Simulation summary

Formula	Space group	System	experiment	Method	Remark	Surface energy [J/m²]
Li2GeO3	Cmc21	(100)-oriented surface, t_film = 9.6 Å	-	MACE-MPA-0+D3(BJ) (machine-learned potential)	-	0.9
orthorhombic perovskite SrHfO3	Pnma	(001)-oriented surface, t_film = 8.6 Å	-	SevenNet-l3i5 (machine-learned potential)	-	1.2
Th2S3-type Ti2O3	Pnma	(100) surface, 7.9 Å film	-	GGA-PBE	-	0.7
CdZnSeTe	R3m	(11-20) surface, 4.4 Å film	-	WC	-	0.3
Sn2Si3CGe4	Cm	(010)-oriented surface, t_film = 5.8 Å	-	PW91	doubtful: it includes the strain energy of another functional's geometry	0.7
MgLiBi	F-43m	(110) surface, 11.4 Å film	-	GGA-PBEsol	doubtful: the reference from which the result counts may be unsound	0.4
ZrNiAl-type YPdAl	-	(10-10)-oriented surface, t_film = 6.2 Å	-	PET-MAD-S 1.6 (machine-learned potential)	-	1.5
RuCoNi	P3m1	(11-20)-oriented surface, t_film = 5.1 Å	-	r²SCAN	doubtful: it includes the strain energy of another functional's geometry	2.5
NiAl3	R-3m	(11-20)-oriented surface, t_film = 4.2 Å	-	PET-OMat-S (machine-learned potential)	-	1.3
β-Ge3N4	P63/m	(0001)-oriented surface, t_film = 6.2 Å	-	revPBE+D3(BJ)	doubtful: it includes the strain energy of another functional's geometry	2.3
MnP-type RhGe	-	(100)-oriented surface, t_film = 8.5 Å	-	GGA-PBE	doubtful: it includes the strain energy of another functional's geometry	1.9
hexagonal InN	-	(11-20)-oriented surface, t_film = 7.1 Å	-	GGA-PBE	doubtful: it includes the strain energy of another functional's geometry	1.3
hexagonal MgB2	-	(11-20)-oriented surface, t_film = 7.7 Å	-	PBE+D3(BJ)	doubtful: it includes the strain energy of another functional's geometry	3.0
MoSiC2	P63mc	(11-20)-oriented surface, t_film = 7.8 Å	-	GGA-PBE	-	1.8
GaAlAsSb	R3m	(11-20) surface, 8.3 Å film	-	GGA-PBE	doubtful: it includes the strain energy of another functional's geometry	0.5
InAlN2	I-42d	(110)-oriented surface, t_film = 8.4 Å	-	GGA-PBEsol	doubtful: it includes the strain energy of another functional's geometry	1.9
face-centered cubic Cu	-	(111)-oriented surface, t_film = 8.4 Å	Cu (Fm-3m): mean surface energy 1.725 J/m² (crystal-vapour)	RPBE	doubtful: it includes the strain energy of another functional's geometry	1.1
EuGeN2	P3m1	(11-20)-oriented surface, t_film = 3.5 Å	-	GGA-PBEsol	-	0.4
Zr4CN3	C2/m	(010)-oriented surface, t_film = 6.4 Å	-	GGA-PBEsol	-	2.9
wurtzite ZnS	-	(10-10)-oriented surface, t_film = 13.1 Å	-	r²SCAN	-	0.5
W2MoSi6	Immm	(001) surface, 9.7 Å film	-	GGA-PBE	-	2.7
hydrophilite (CaCl2)	-	(001)-oriented surface, t_film = 10.3 Å	-	rSCAN	doubtful: it includes the strain energy of another functional's geometry	0.5
TaNbC2	P-6m2	(11-20) surface, 9.1 Å film	-	GGA-PBE	doubtful: it includes the strain energy of another functional's geometry	2.5
NiCu5	C2/m	(010)-oriented surface, t_film = 7.2 Å	-	r²SCAN	doubtful: it includes the strain energy of another functional's geometry	1.9
Sc2InAl3N6	P31m	(10-10)-oriented surface, t_film = 14.8 Å	-	DFT-LDA	doubtful: it includes the strain energy of another functional's geometry	1.6
AgCuAs2S2	Pmn21	(100)-oriented surface, t_film = 3.9 Å	-	PET-OMAD-S (machine-learned potential)	-	0.3
fcc Co	-	(111)-oriented surface, t_film = 16.2 Å	Co (Fm-3m): mean surface energy 1.95 J/m² (solid-vapour, near melting point)	GGA-PBE	-	2.1
AlFe2Si	Fm-3m	(110)-oriented surface, t_film = 3.9 Å	-	DFT-LDA	doubtful: it includes the strain energy of another functional's geometry	2.7
GeS	R3m	(11-20) surface, 3.8 Å film	-	GGA-PBE	-	0.1
Mg3H2Cl4	I4/mmm	(100)-oriented surface, t_film = 14.6 Å	-	DFT-LDA	doubtful: it includes the strain energy of another functional's geometry	0.2
TiNbInC	P-6m2	(11-20) surface, 4.7 Å film	-	r²SCAN	doubtful: it includes the strain energy of another functional's geometry	2.2
In2Ga2AlP5	Cm	(010)-oriented surface, t_film = 5.9 Å	-	PET-OMAD-S (machine-learned potential)	-	0.8